Crystal	Space group	Case	Method	Result
MoAs2O6	Aea2, no. 41	-	r2SCAN+rVV10	crystallographic density Dx 4.50 g/cm3; formation energy ΔEcp relative to the most competing phases 32 meV per atom; E_coh 4.84 eV per atom
Ba3(BO3)As	P63/mmc, no. 194	-	r2SCAN+rVV10	crystallographic density Dx 4.99 g/cm3; formation energy ΔEcp relative to the most competing phases -43 meV per atom; E_coh 5.63 eV per atom
Ti3CuGa2	Cmmm, no. 65	-	r2SCAN	volume 15.2 Å^3/atom
HfTaSi	I4/mmm, no. 139	-	r2SCAN	ΔHf -0.71 eV per atom
Pb3TiO5	P21, no. 4	point defect Na_Pb	r2SCAN, against HSE06's band edges	acceptor ionisation energy (EA − EV) 0.53 eV; depth of the defect's deepest level from the nearer band edge 0.53 eV; defect emission peak energy 2.15 eV; classical carrier capture barrier ΔEb 1.30 eV
YAl	Cmcm, no. 63	-	r2SCAN	net magnetic moment μ 0.14 μB/atom
Sc4GeTe3	Cmmm	-	r2SCAN+rVV10	elongation of the Wulff shape 1.05; flatness of the Wulff polyhedron 1.01; relative area of the most exposed facet family in the Wulff construction 67 %; ⟨γ⟩_Wulff 0.665 J/m²; formation energy of a 5 nm nanoparticle -1.141 eV per atom; equilibrium crystal shape (ECS) sphericity Ψ 0.81
Mg3HgS4	I-42m, no. 121	-	HSE06	theoretical min. direct gap 3.17 eV; theoretical band gap with SOC 3.15 eV; crystallographic density Dx 3.56 g/cm3; formation energy ΔEcp relative to the most competing phases 16 meV per atom